Simulation summary

[r2SCAN ΔSCF on HSE06 geometries] a-Y2O3 on a-SiO2, mean line of the regular O atoms inside the amorphous SiO2 in a stack (remark: one small model of the interface; includes this model's interface dipole): O 1s binding energy shift relative to the average inside the amorphous Y2O3 = 3.41 eV
[CCSD(T)//ωB97X-D3(BJ)] abstraction reaction Al(CH3)3 + CH3 → Al(CH2)(CH3)2 + CH4 in the gas phase: enthalpy change of the reaction at 298 K = -28.3 kJ mol⁻¹